When CaNbNO2 (Pnma) is measured, the optical gap is 1.9 eV (powder, diffuse reflectance onset). Within hybrid DFT (HSE06), CaNbNO2 [P4mm] is found to have a theoretical bandgap of 3.35 eV. Sr2MgGa7 [C222] was studied in HSE12s, where its theoretical bandgap equals 0.00 eV. Within hybrid DFT (HSE06), W4Rh [R-3m] is found to have a theoretical bandgap of 0.00 eV. Within HISS, LuCo2Ge2 [I4/mmm] (under uniaxial strain of -1.5% in the [001] direction) is found to have a theoretical bandgap of 0.00 eV. AgPS [Pnma] (at 3 GPa) was studied in DFT (r2SCAN), where its theoretical bandgap equals 0.33 eV. Within rSCAN, Cs2S [Fm-3m] is found to have a theoretical bandgap of 2.28 eV. Within DFT-PBEsol, Na2LiRhCl6 [R3] is found to have a theoretical bandgap of 1.96 eV. Within rMS-RPBEl, Ag3ZnIn2 [P4/mmm] (using the Mg3ZnIn2 cell parameters) is found to have a theoretical bandgap of 0.00 eV. Within r2SCAN+SOC, Ir3Au [R-3m] (+2% biaxial strain in the (0001) plane, other dimensions held) is found to have a theoretical bandgap of 0.00 eV. Li2LaAlTe4 [P2/m] was studied in HISS, where its theoretical bandgap equals 0.92 eV. Na3In2GaO6 [P-31m] (-2% uniaxial strain along [0001]) was studied in DD-PBE0, where its theoretical bandgap equals 4.98 eV. InAl3N3As [Pm] (P = 8 GPa) was studied in DFT (r2SCAN), where its theoretical bandgap equals 0.00 eV.